Computed values

r2SCAN on r2SCAN+rVV10 geometries run on densified amorphous SiO2, one H2 molecule, at one cell's bottleneck, in a ring of 8 Si and 8 O atoms, centred 1.92 Å from the nearest atom of the undisturbed glass, closest contact H to O 2.18 Å (remark: not checked against measurements; the glass is a bond-switching model) finished: activation energy of permeability (peak of the lowest-barrier path across the glass, gas-phase reference) = 0.72 eV, diffusion activation energy E_D (maximum along the most favourable pathway through the glass, measured from the most stable site) = 0.76 eV